Computed values

Compound  Space group  Theory  Result
MgZrO3  R3c  DFT (r2SCAN)  formation energy relative to the convex hull 48 meV/atom; E_coh per atom 6.57 eV/atom; density 4.73 g/cm³
graphite (C)  P63/mmc  r2SCAN+rVV10  one-dimensional rms displacement of C atoms at 298 K 0.100 Å
α-chromium oxide hydroxide  R3m  r2SCAN+U+rVV10 and HSE06  ε(0) 9
B1 yttrium monosulfide  -  DFT (r2SCAN)  transition temperature T_c calculated with μ* set to 0.10 5.9 K; transition temperature T_c calculated with μ* set to 0.16 3.2 K